Simulation summary

At the B3LYP-D4/C-PCM with no outer waters level, [Ga(HO2)(OH)(H2O)4]⁺ in aqueous solution (octahedral, singlet, ligand bound by 1 O, protonated at O; ligand, in any protonation state: peroxide) shows an interatomic distance from Ga to the ligand's O donor atom of 1.925 Å, a Ga–OH distance of 1.853 Å, a min. Ga–water bond length of 2.065 Å and a length of the longest gallium–water bond of 2.108 Å.
According to HSE06 ΔSCF on r²SCAN+rVV10 geometries, a surface Hf atom (bonded to 6 O, and to N of the adsorbate; 3.2 Å below the adsorbate-free surface's top heavy atom) beside intact adsorbed imidazole on amorphous HfO2 surface with OH at an areal density of 6.7 nm⁻² (at a coverage of 0.84/nm²) (remark: its lab check passed, but had no case like this; one small patch, and a learned potential made the glass; its calibration, in a metal, may not carry over; less sure for a transition metal in a compound) has a Hf 4f7/2 binding energy (referenced to the vacuum level of the adsorbate-free surface, calibrated to one measured line) of 20.76 eV.
At the r²SCAN+rVV10 level, the etch step *Pt + *F → PtF(g) (the Pt is an adatom, and takes F from the terrace) on (111) surface of platinum carrying 0.9 F per nm² on the terrace (lateral cell area of 1.07 nm²) (remark: not checked against measurements; another form of the site takes a further ligand with no barrier; its electronic state is in doubt; the open-shell product is less sure) shows a ΔE_rxn (to separated products) of 4.05 eV.
According to transition-state theory on r²SCAN+rVV10, MoO2Cl2 adsorbed on a full inhibitor layer of tris(dimethylamino)(methyl)silane (bound by SiMe(NMe2)3 + H* → SiC5H15N2* + C2H7N; 1.4 per nm²) on a-SiO2 slab with 4.1 surface OH per nm² (lateral cell area: 1.45 nm²) (remark: not checked against measurements; one patch of a glass that a learned potential made; the slab has a lower form; with estimated vibrations) has a decadic logarithm of the molecular desorption rate constant in s⁻¹ at 250 °C of 12.3.
According to PBEsol (partly with r²SCAN force constants) + T-matrix and Boltzmann transport, substitutional lead in germanium (Ge) (neutral charge state, defect density 1×10²⁰ cm⁻³) (remark: the same calculation in r2SCAN missed its lab check; the host's gap nearly or wholly closes in this functional) has a suppression of the phonon thermal conductivity at 300 K of 39 % and a 1/κ_defective − 1/κ_pristine at 300 K of 13 m K/kW.
At the ωB97M-V//ωB97X-D3(BJ) level, Br-atom loss on electron ionization of gaseous PdOBr (products: PdO⁺ + Br + 2 e⁻) (remark: not checked against measurements) shows a 0 K thermochemical threshold energy of 11.16 eV.
According to optB88-vdW//rev-vdW-DF2, the reaction Mo((CH3)3CN)2(N(CH3)2)2* → Mo((CH3)3CN)2(N(CH3)2)* + N(CH3)2* on Mo(321) (remark: the same calculation in rev-vdW-DF2 missed its lab check) has a barrier height from the adsorbed reactant to the transition state of 0.30 eV and a transition-state energy relative to the gas-phase reactant of -4.38 eV.
According to PBEsol ΔSCF on r²SCAN+rVV10 geometries, a Mg atom (bonded to 3 C, and to 3 O of the surface) of intact adsorbed MgCp2 on bare (0001) surface of α-Al2O3 (at a coverage of 0.73/nm²) (remark: not checked against measurements; partly dissociated, with a bond stretched by over 18%) has a core-level Mg 2p3/2 binding-energy shift (relative to Mg bonded to 10 C in gaseous MgCp2) of -1.26 eV.
At the transition-state theory with Eckart tunneling on ωB97M-V//ωB97X-D3(BJ) level, the gas-phase reaction SiH(CH3)3 + HCOOH → SiH(CH3)2(OCHO) + CH4 (remark: this method missed its lab check on rates) shows a log₁₀ of the second-order rate constant (cm³ molecule⁻¹ s⁻¹) in the infinite-pressure limit at 100 °C of -36.7, a log₁₀ of the second-order rate constant (cm³ molecule⁻¹ s⁻¹) in the infinite-pressure limit at 200 °C of -32.1, a log₁₀ of the second-order rate constant (cm³ molecule⁻¹ s⁻¹) in the infinite-pressure limit at 300 °C of -29.1 and a log₁₀ of the second-order rate constant (cm³ molecule⁻¹ s⁻¹) in the infinite-pressure limit at 400 °C of -26.9.
At the scalar-relativistic PBE0 level, the Be + Be system (two neutral atoms in free space) (lowest state found, referenced to the free atoms) (remark: not checked against measurements) shows an interatomic potential at 0.25 Å of 329.4 eV, an interatomic potential at 0.3 Å of 228.9 eV, an interatomic potential at 0.35 Å of 163.2 eV, an interatomic potential at 0.4 Å of 119.0 eV, an interatomic potential at 0.45 Å of 88.87 eV and an interatomic potential at 0.5 Å of 67.93 eV.
According to r²SCAN+rVV10, zinc-blende-type Al0.67Sc0.33N alloyed with In at a cation fraction of 16.7% (fully relaxed Al24Sc16In8N48 supercell, one special quasi-random structure) has an effective coordination number around N of 3.8 and an average length of bonds to N of 1.988 Å.
At the r2SCAN level, substitutional cobalt in cubic elemental rhodium (Rh) (Fm-3m) (remark: not checked against measurements) shows an E_sol(Co) vs. bulk Co of 0.20 eV.
At the harmonic transition-state theory on optB88-vdW//rev-vdW-DF2 level, the reaction SiH3SiH* → SiH3* + SiH* on Ru/Si-terminated CsCl-type RuSi(110) (remark: the same calculation in rev-vdW-DF2 missed its lab check on barriers) shows a log10 of the reverse reaction rate per site in s⁻¹ at unit coverages and 300 °C of 7.9.
According to ωB97M-V//ωB97X-D3(BJ), the gas-phase dissociative ionization e⁻ + tBu-dad → (CH3)3CNCH⁺ + (CH3)3CNCH + 2 e⁻ (parent molecule: 1,4-di-tert-butyl-1,4-diazabutadiene) has a 0 K thermochemical threshold energy of 9.68 eV.
According to transition-state theory on optB88-vdW//r²SCAN+rVV10, the reaction C3H9OSi* + H* → C3H10OSi at a full inhibitor layer of (dimethylamino)trimethylsilane (bound by SiMe3(NMe2) + H* → SiC3H9* + C2H7N; 3.4 per nm²) on a-InGaZnO4 slab with 6.9 surface OH per nm² (lateral cell area: 1.16 nm²) (remark: r2SCAN+rVV10 missed its lab check on layers' densities and losses; one patch of a glass that a learned potential made; the slab has a lower form) has an E_a,des of the gaseous product at 250 °C (Arrhenius) of 1.47 eV and a common logarithm of k_des in s⁻¹ for the volatile product at 250 °C of 3.8.
At the RPBE//r²SCAN+rVV10 level, the reaction Mo(NMe2)4 → Mo(NMe2)3* + NMe2* (Mo(NMe2)4 = tetrakis(dimethylamido)molybdenum) on clean (110) facet of W (lateral cell area: 1.13 nm²) (remark: not checked against measurements; other bonds change too) shows a reaction energy with the products still adsorbed, referenced to the separated reactants of -1.64 eV.
At the ωB97M-V//r²SCAN+rVV10 level, CH4 on mono-F-terminated Si(100)-(2×1), both dimer atoms carrying one F each (adsorbed without dissociation, 0.85/nm²) (remark: not checked against measurements) shows an adsorption energy (negative if bound) of -0.13 eV.
At the r²SCAN+rVV10//PBE0-D3(BJ) level, the gas-phase reaction CH2F2 → CH2F + F (remark: not checked against measurements) shows a ΔH_298K of reaction of 484.3 kJ mol⁻¹.
At the ωB97X-D3(BJ) level, gaseous SbBr2⁻ (triplet, anion of: antimony dibromide) (remark: a ground state's spin is unsure) shows a harmonic vibrational frequency of mode 1 of 4 (ascending order) of 31 cm-1, a harmonic vibrational frequency of mode 2 of 4 (ascending order) of 32 cm-1, a harmonic vibrational frequency of mode 3 of 4 (ascending order) of 153 cm-1 and a harmonic vibrational frequency of mode 4 of 4 (ascending order) of 153 cm-1.
According to LDA, a (100) superlattice of rutile TiO2 and HfO2 (3 and 3 cation planes in turn, stress-free, space group P2) (remark: not checked against measurements) has a computed bandgap of 2.25 eV.
According to a collision-limit estimate on ωB97M-V//PBE0-D3(BJ), the gas-phase reaction Ba(NMe2)2 → Ba(NMe2) + NMe2 (remark: not checked against measurements) has an upper-bound log10 k(p→∞) at 200 °C, with k in s⁻¹ of -10.2, an upper-bound log10 k(p→∞) at 300 °C, with k in s⁻¹ of -5.1 and an upper-bound log10 k(p→∞) at 400 °C, with k in s⁻¹ of -1.5.
At the transition-state theory with Eckart tunneling on PBE0-D3(BJ)//ωB97X-D3(BJ) level, the gas-phase abstraction TiCpCl3 + SiH3 → TiCpCl2 + SiH3Cl (remark: not checked against measurements; overstated, as the saddle lies below the reactants) shows a log₁₀ of the second-order rate constant (cm³ molecule⁻¹ s⁻¹) in the infinite-pressure limit at 100 °C of -13.2, a log₁₀ of the second-order rate constant (cm³ molecule⁻¹ s⁻¹) in the infinite-pressure limit at 200 °C of -13.4, a log₁₀ of the second-order rate constant (cm³ molecule⁻¹ s⁻¹) in the infinite-pressure limit at 300 °C of -13.5 and a log₁₀ of the second-order rate constant (cm³ molecule⁻¹ s⁻¹) in the infinite-pressure limit at 400 °C of -13.6.
At the r²SCAN+rVV10 level, the reaction O-H* + Hf(NMe2)4 → O-Hf(NMe2)3* + HNMe2 (Hf(NMe2)4 = tetrakis(dimethylamido)hafnium) at a full inhibitor layer of pyridine (bound by pyridine + H* → C5H6N*; 1.4 per nm²) on a-TiO2 slab with 4.1 surface OH per nm² (lateral cell area: 1.46 nm²) (remark: not checked against measurements; from a constrained structure, not a true saddle; one patch of a glass that a learned potential made; the reference layer relaxed to a lower form) shows an apparent barrier (transition state vs. separated reactants) of -1.35 eV, an activation barrier from the adsorbed state of 0.52 eV and a shift of the transition-state energy by the inhibitor, inhibited less uninhibited surface, each at its best site of 0.83 eV.
According to rev-vdW-DF2, CH2C(O)CHCCHC/Ru(0001) has a net Bader charge of the adsorbate of -1.39 e, a ΔWF on adsorption, 1.02 nm² per adsorbate of -0.40 eV and a wavenumber of the stiffest harmonic adsorbate mode of 3062 cm-1.
At the ωB97M-V//ωB97X-D3(BJ) level, H⁺ fragment ion production via e⁻ + SnH2I2 → SnHI2 + H⁺ + 2e⁻ in the gas phase (remark: not checked against measurements) shows a 0 K thermochemical threshold energy of 16.36 eV.
At the r²SCAN-D4//PBE0-D3(BJ) level, the gas-phase reaction Al(OEt)3 → AlH(OEt)2 + MeCHO (remark: not checked against measurements) shows a ΔH_298K for the reaction of 189.6 kJ mol⁻¹.
According to r²SCAN+rVV10 on rev-vdW-DF2 geometries, an ordered monolayer of the carboxylic acid C5H10O2 (R-COOH → RCOO* + ½ H2, R = butyl) on clean Cu(111) single-crystal surface (grafting density 4.55 molecules/nm², 1 per simulation cell) (remark: this kind of calculation missed its lab check; such changes were mostly too negative) has a coating-induced work function change of -1.15 eV.
According to HSE06 on r²SCAN geometries, a Zn atom (bonded to 4 O at 1.91 to 2.07 Å) in amorphous In-Ga-Zn oxide (In:Ga:Zn = 3:1:1) (defect-free, quenched sample 1) (remark: such values missed their lab check; a learned potential made the glass; the sign means little, as η is near 1) has a zinc-67 quadrupolar coupling C_Q of -25.8 MHz.
At the PBE0-D3(BJ)//ωB97X-D3(BJ) level, the SH⁺ + Ta(SH) + 2e⁻ fragmentation channel of gas-phase Ta(SH)2 under electron impact (remark: not checked against measurements; a ground state's spin is unsure) shows a 0 K thermochemical threshold energy of 14.35 eV.
At the RPBE level, P substituting for Ni at the Σ5 (210)[001] symmetric tilt grain boundary in CsCl-type NiAl (one solute atom per 0.73 nm²) (remark: not checked against measurements) shows an E_seg at the most stable segregation site, relative to a substitutional site in bulk NiAl (negative if bound) of -1.26 eV.
At the transition-state theory on r²SCAN-D4//PBE0-D3(BJ) level, the gas-phase reaction Ti(NEt2)4 + NH3 → Ti(NH2)(NEt2)3 + HNEt2 (remark: not checked against measurements; the barrier from the reactants' complex may be much higher) shows a base-10 logarithm of the per-molecule reaction rate in s⁻¹ at 200 °C and p(co-reactant) = 100 Pa of -5.1, a base-10 logarithm of the per-molecule reaction rate in s⁻¹ at 300 °C and p(co-reactant) = 100 Pa of -4.0 and a base-10 logarithm of the per-molecule reaction rate in s⁻¹ at 400 °C and p(co-reactant) = 100 Pa of -3.1.
According to PBE0-D3(BJ)/SMD//B3LYP-D4 with 12 explicit outer waters, the aqueous ligand substitution [MoO2(O2)(H2O)2] + H2O2 → [MoO(O2)2(H2O)2] + H2O (ligand, in any protonation state: peroxide) (remark: not checked against measurements, and ωB97M-V/SMD's mean absolute error on binding constants is 1.8 log units) has a common logarithm of the reaction equilibrium constant at 25 °C of 4.3.